DFT-HSE06 run on cubic indium oxide, complex of interstitial O and substitutional Sn on the In site (O_i–Sn_In), charge 0, spin 1/2, on the In site with 6 O at a mean 2.19 Å, about C1 symmetry, nucleus: In with 6 O at 2.12 to 2.28 Å, 2.53 Å from the atom with the most spin (remark: this charge is never the stable one; the isotropic part lacks core polarization) finished: isotropic part of the ¹¹⁵In hyperfine interaction = -105 MHz, ¹¹⁵In anisotropic HF coupling A_aniso (A∥ = A_iso + 2A_aniso) = 3.36 MHz